Calculated properties

Q: What does a fit to the RPA's screening (on r2SCAN's bands) give for the zirconium tin oxide ZrSn₂O₆ in No. 31?
A: The screening parameter is 1.42 Å⁻¹.

Task: estimate the DFT-r2SCAN result for Mg₃TeO₆ (magnesium orthotellurate) in No. 146.
Answer: cell volume per atom 10.5 Å³/atom